First-principles data

When Mg4HgS5 (R3m) is calculated with r²SCAN+rVV10, the density ρ is 3.29 g/cm³, the energy relative to the most stable decomposition products is 61 meV atom⁻¹ and the atomization energy per atom is 3.69 eV per atom.